r2SCAN+rVV10 gives a surface Hf atom (bonded to 7 O; 2.0 Å below the adsorbate-free surface's top heavy atom) beside reacted HF (split into F (on Hf) and H (on O)) on ($\bar{1}$11) face of monoclinic-phase HfO$_2$ hydroxylated to 2.3 terminal and 2.3 bridging OH nm⁻² with 2.3 coadsorbed H$_2$O nm⁻² (adsorbed at an areal density of 0.76/nm²) (remark: other products may be lower) a minimum bond distance r$_{min}$(Hf–O) of 2.04 Å and a length of the longest hafnium–oxygen bond of 2.29 Å.